Compound  Symmetry  Functional  Calculated E_gap [eV]  measured
Na2ZnSnSe4  I-42m, tetragonal  DD-r2SCANH with spin-orbit coupling  2.8  -
Zn2HfTiN4  Pc, monoclinic  DD-RSH-CAM with spin-orbit coupling  3.0  -
MgIrB4  Pbam  HSE06  0.0  -
Mo4S7  Pm, monoclinic  r2SCAN+rVV10  0.0  -
Zn2SnGeP4  I-4, tetragonal  HSE06  1.9  -
BaAu2Ge2  I4/mmm, tetragonal  r2SCAN  0.0  -
TiSnF6  P1, triclinic  r2SCAN  3.4  -
RbTe2O6  P63mc, hexagonal  HSE06  2.9  -
BiTaO4  C2/c, monoclinic  HSE06  4.2  BiTaO4 (phase not stated): band gap = 2.7 eV
NaCa3Gd4Ti3Ta4NbO28  P1, triclinic  r2SCAN  3.2  -
BeAl3As3Te  Pmn21, orthorhombic  HSEsol  2.2  -
Rb4SnO4  I41/acd, tetragonal  GW (G0W0@r2SCAN)  4.6  -
La2O3  Cmc21, orthorhombic  HSE06  5.2  La2O3 (P-3m1): band gap = 6.0 eV (indirect, approximate)
RbNbSe3  P212121, orthorhombic  HSE06  1.0  -
Ge3SiO8  P21/c, monoclinic  r2SCANh  4.4  -
Na2Ba4Sn7Sb2O24  P-1, triclinic  HSE06  3.8  -